First-principles data

EuHgPb(10-10) surface (No. 186), 12.9 Å film by r2SCAN → largest spin moment on one atom 6.584 μB
Cs₃Ag₂Cl₃Br₂ (No. 69), Se_Cl center (next to 6 Cs), 1 in 9 by PBEsol → substitution energy 3.17 eV
ScHfAg(0 0 1) surface (No. 62), 18.1 Å film by r2SCAN → mean distance to the nearest neighbour 2.955 Å, distance between the film's outermost nuclei 16.16 Å, shortest distance between two atoms 2.912 Å
BaSiF₆(1 1 0) surface (No. 225), 9.0 Å film by r²SCAN-L → electron affinity 1.93 eV
V₇Ru₅(0 1 0) surface (No. 65), 6.3 Å film by HSE06 → work function 4.78 eV
InPd₄Sb₃, (010)-oriented slab, about 11 Å thick (on the ordered crystal's own axes), with P for the outermost Sb by r2SCAN → density of states within about 0.2 eV of the Fermi level 0.410 states/eV per atom
Ca₂WO₅(0 0 1) surface (No. 5), 5.4 Å film by HSE06 → electron affinity 1.29 eV
GeSb2Te4 (R3m), sheet, 1 layer by HSE06 → calculated smallest direct gap 0.754 eV
ZrTa₄ (No. 87), Sc_Ta center, 1 in 20 by PBEsol → density of states within about 0.4 eV of the Fermi level 1.340 states/eV per atom
Hf₃ZrS₇Se (No. 156), Sb_Hf center (site 2 of 3), 1 in 12 by SevenNet-0 (machine-learned potential) (remark: doubtful: it includes the strain energy of another functional's geometry) → substitution energy 3.92 eV
Mn₂Pd₃Au₆(0 0 1) surface (No. 12), 9.8 Å film by LDA → net moment 0.83 μB/atom
Tl₆SePo₂(0 0 1) surface (No. 12), 8.2 Å film by HSE06 → electron affinity 3.96 eV